| Crystal | Symmetry | Case | Functional | Remark | Result |
|---|---|---|---|---|---|
| Ni2Al3 (0001) surface | P-3m1, trigonal | outer planes as cut: Al/Al/Ni/Al at depths of 0.0/1.4/2.5/3.2 Å, axes: 4.0 × 4.0 × 4.9 Å | optB88-vdW//rev-vdW-DF2 | not checked against measurements | workfunction 4.58 eV |
| Si | Fd-3m, cubic | B substituting for Si at an intrinsic stacking fault (ISF) on (111), q = -1, with respect to the same defect in the bulk | PBEsol on rescaled r2SCAN geometries (VASP) | not checked against measurements; may be wrong, to judge by measurements | site energy at 0.4 Å from the fault center (hexagonal stacking) 0.051 eV; site energy at 2.8 Å from the fault center (hexagonal stacking) 0.047 eV; relative energy of the site with local cubic stacking at a distance of 5.9 Å from the middle of the fault 0.002 eV |
| tetragonal (P4mm) BaTiO3(001) sandwiched between short-circuited Ir(001) electrodes | - | 17 cation planes thick, ending in BaO, fcc Ir strained to fit the film, abrupt single-domain model | RPBE on r2SCAN+rVV10 geometries | the same calculation in HSE06 missed its lab check; carriers spilled into the film in r2SCAN+rVV10, so barriers and fields reflect a pinned band edge, not the interface | E_C − E_F at the interface that the polarisation points away from -0.28 eV; n-type SBH (polarization into the interface) 0.64 eV; hole SBH at the interface on the tail side of the polarization vector 2.21 eV; p-type Schottky barrier with polarisation pointing towards the interface 1.28 eV |
| α-cristobalite SiO2(101) slab bearing 4.9 single silanols (≡Si-OH) per square nanometer of surface | - | band of the antisymmetric Si-C stretch of CH3 bonded to Si (mixed with the skeletal bend at Si bonded to two C, Cl and O; rock of CH3 bonded to Si; one mode per cell) at the reacting site after the step O-H* + SiMe3Cl → O-SiMe2Cl* + CH4, 1.6 nm² per periodic cell | r2SCAN+rVV10 | the product may have lower forms | mean bond length ⟨r⟩ of the stretching bonds 1.840 Å; Cartesian IFC between the bonded atoms in the bond direction 16.4 eV/Å²; share of the assigned vibration in the band 51 % |
| underdense amorphous InGaZnO4 of density 5.53 g/cm³ | - | O atom (bonded to 1 Ga and 2 Zn; 2.55 Å from the defect) at interstitial H (charge -1; as H on metal; nearest metals Zn at 1.6 Å, Zn at 2.0 Å, Zn at 2.6 Å, Ga at 3.1 Å and Ga at 3.2 Å) | LAK on r2SCAN geometries | such values missed their lab check; a learned potential made the glass; usually not the lowest form at this charge | ¹⁷O quadrupole coupling constant (C_Q) 2.74 MHz |
| β-phase Ga2O3 (010) facet with a hydroxyl layer of 5.8 terminally bound and 5.8 bridge-bonded OH per nm² | - | surface O atom (bonded to Ga, and to Si of the adsorbate; accepting 2 H bonds from O; 0.5 Å below the adsorbate-free surface's top heavy atom) beside the adsorbed product of the step O-H* + SiMe3(NMe2) → O-SiMe3* + HNMe2, areal coverage of 0.73 per square nanometer | r2SCAN on r2SCAN+rVV10 geometries | the product may have lower forms | net Bader charge of the oxygen atom in the ground state -1.50 e; Q_Bader of O (final state, incl. core-hole charge) -0.88 e |
| In-Zn-O in the amorphous phase (In:Zn at. ratio 1:3) | - | Zn atom (bonded to 4 O at 1.98 to 2.05 Å), pristine structure from quench run 2 | r2SCAN with semicore states | such values missed their lab check; a learned potential made the glass | ⁶⁷Zn NQCC (C_Q) -14.7 MHz |
| the gas-phase reaction SeClBr → SeCl + Br | - | - | ωB97M(2)//PBE0-D3(BJ) | - | bond strength as the dissociation enthalpy at T = 298 K 198.9 kJ/mol |
| gaseous AsCl2(OEt) | - | - | PBE0-D3(BJ) | - | magnitude of the dipole moment 1.61 D; energy of the highest occupied molecular orbital -8.46 eV; calculated energy difference between the LUMO and the HOMO 7.07 eV; ZPE correction to the electronic energy 192.7 kJ/mol; standard molar entropy at 298 K 390 J/(mol K); calculated harmonic wavenumber of the strongest IR absorption band 1078 cm⁻¹ |
| a single Cu adatom on bare β-Si3N4(0001) | - | unreacted with the surface | GGA-PBEsol | the same calculation in r2SCAN+rVV10 missed its lab check; the surface is metastable, as it has a lower form | binding energy relative to the free atom (positive = bound) 3.60 eV |
| reaction MoO2(CH3C(O)CHC(CH2)O)(acac)* → MoO2(acac)* + CH3C(O)CHC(CH2)O* on Mo(111) | - | acac: acetylacetonate | rev-vdW-DF2 | - | Mo-O separation at the saddle point for the dissociating bond 3.24 Å; rigid-slab imaginary frequency at the first-order saddle point, given as a positive number 123 cm⁻¹; net charge on the adsorbate at the saddle point (Bader partitioning) -4.28 e; ZPE difference between transition state and initial state -0.06 eV |
| Ge–H bond scission by HF2⁻(aq) in the SiGe model cluster Ge(SiH3)2(OH)–H | - | 3 more waters included explicitly, 1 mol dm⁻³ etchant, proceeds directly with no adduct | LC-ωPBE-D3(BJ)/SMD//B3LYP-D4 | this method missed its lab check; ωB97M-V's barriers for Ge and SiGe are far above those from measured etch rates | activation free energy at 25 °C (largest rise from the reactants or any earlier minimum) 119.3 kJ/mol; lg(k/s⁻¹) per bond from Eyring theory at 25 °C and c(etchant) = 1 mol/L -8.1 |
| elementary step Al(CH3)3Cl* → Al(CH3)2Cl* + CH3* on Al-terminated γ-phase TiAl(110) | - | - | rev-vdW-DF2 | - | Al-C separation at the saddle point for the dissociating bond 2.23 Å; rigid-slab imaginary frequency at the first-order saddle point, given as a positive number 49 cm⁻¹; net charge on the adsorbate at the saddle point (Bader partitioning) -0.99 e; ZPE difference between transition state and initial state 0.00 eV |
| dissociation of adsorbed CHCHCHCHC into adsorbed CCHCHCHC and H on Ir(211) | - | - | harmonic transition-state theory on rev-vdW-DF2 | this method missed its lab check on barriers | log10 of the forward rate constant in s⁻¹ at 200 °C 10.7; log10 of the forward rate constant in s⁻¹ at 300 °C 11.3; log10 of the forward rate constant in s⁻¹ at 400 °C 11.7; log10 k_b (s⁻¹ per site, unit coverages) at 300 °C 7.6 |
| corundum (Al2O3) | - | S substitutional on O (S_O), defect charge q = 0, orientation-averaged | r2SCAN + T-matrix and Boltzmann transport | this method missed its lab check | defect density required to reduce the lattice thermal conductivity by 10% at 300 K 5.9e+19 cm^-3 |
| SrAg4Sb2 | R-3m, rhombohedral | cell and coordinates from the r²SCAN meta-GGA | LAK + Boltzmann transport with a constant relaxation time | the same calculation in r2SCAN missed its lab check on Hall coefficients for a constant mean free path; the mean Hall coefficient's sign depends on the scattering that is assumed | weak-field ordinary Hall coefficient at 295 K with the magnetic field along the a axis -27.6 ×10⁻¹⁰ m³/C; R_H (ordinary, B → 0, B ∥ c, T = 295 K, negative if electron-like) 84.9 ×10⁻¹⁰ m³/C; direction-averaged ordinary low-field Hall coefficient R_H at 295 K (negative for electrons) 9.92 ×10⁻¹⁰ m³/C |
| the reaction HCO* → CH* + O* on Ni-terminated δ-Ni2Si(100) (axes b < a < c) | - | - | harmonic transition-state theory on r2SCAN+rVV10//rev-vdW-DF2 | the same calculation in rev-vdW-DF2 missed its lab check on barriers | log10 of the forward rate constant in s⁻¹ at 200 °C 2.5; log10 of the forward rate constant in s⁻¹ at 300 °C 4.2; log10 of the forward rate constant in s⁻¹ at 400 °C 5.5; log10 k_b (s⁻¹ per site, unit coverages) at 300 °C 2.3 |
| gaseous In(O2CH)⁻ | - | doublet, anion of: (formato)indium | ωB97X-D3(BJ) | - | minimum In–O distance between central atom and ligand 2.536 Å; center-to-ligand d_max(In–O) 2.544 Å; O–In–O valence angle 52 deg |
| amorphous In-Ga-Zn-O (In:Ga:Zn = 2:1:2) | - | Zn atom (bonded to 4 O; 3.07 Å from the defect) at an O vacancy holding one H (charge -1; as H on metal; the missing O was bonded to 2 In, 1 Ga and 1 Zn; nearest metals Zn at 1.9 Å, In at 2.0 Å, In at 2.5 Å, Ga at 2.6 Å and Zn at 3.2 Å) | r2SCAN meta-GGA | not checked against measurements; a learned potential made the glass; metals trap two of the electrons, and in HSE06 such forms are almost never as stable as charge +1; without the cell's charged background, about 0.2 eV higher per unit of positive charge; with the core hole its sign may differ | Zn 1s BE shift (initial state only) vs. mean Zn BE of the defect-free film 0.10 eV; defect-induced initial-state shift in the Zn 1s binding energy of the same atom 0.20 eV |
| clean W(110) | - | reaction SiH2(NEt2)2 → SiH(NEt2)2* + H* (SiH2(NEt2)2 = bis(diethylamino)silane) at a full inhibitor layer of butanethiol (bound by BuSH → C4H9* + S* + ½ H2; 2.7 per nm²), in-plane cell area 1.48 nm² | optB88-vdW//r2SCAN+rVV10 | not checked against measurements; the inhibitors move aside, over an unknown barrier; the top may be a constrained point on the way into the layer | ΔE‡ relative to the separated reactants -0.06 eV; change in transition-state energy due to the inhibitor (inhibited − uninhibited, most favorable site on each) 3.24 eV |
| gas-phase dissociative ionization e⁻ + Nb(NtBu)(NEt2)2 → Nb(NEt2)2 + NtBu⁺ (rearranged) + 2 e⁻ | - | - | B2GP-PLYP-D3(BJ)//ωB97X-D3(BJ) | not checked against measurements | thermochemical threshold E_th(0 K) 11.74 eV |
| beta-Ni3Sb | Fm-3m, cubic | cell and coordinates from the r²SCAN meta-GGA | r2SCAN meta-GGA | the lattice has imaginary phonons at 295 K in one or more functionals | ρ₀ × λ, isotropic constant electron mean free path 6.77 ×10⁻¹⁶ Ω m² |
| hcp Ru asymmetric 70° GB (10 -6 -4 1)/(8 -6 -2 -9) with interstitial O | - | 137 sites prescreened with a machine-learned potential, this one at rank 2 from the most stable, 0.99 solute atoms per square nanometre | r2SCAN meta-GGA | - | nearest-neighbour O–Ru spacing (minimum) 1.97 Å; Bader charge of the O solute -0.98 e; O solute Voronoi volume 11.6 Å3 |
| gaseous NiHCl⁻ | - | doublet, anion of: chlorohydridonickel | ωB97X-D3(BJ) | - | zero point energy (ZPE) 0.182 eV |